cyclo[C(CH2CH3)(SiCl2)CHCHCHCH] adsorbed on Co/Si-terminated CoSi2(110) by rev-vdW-DF2 → nearest surface Co distance from adsorbate Si 2.22 angstrom, nearest surface Si distance from adsorbate C 1.97 angstrom, nearest surface Co distance from adsorbate C 2.00 angstrom, d$_{max}$(C-C) within the adsorbate 1.56 angstrom, C–Si bond length in the adsorbate 1.92 angstrom, r$_{max}$(Si–Cl), adsorbate-internal bonds 2.13 angstrom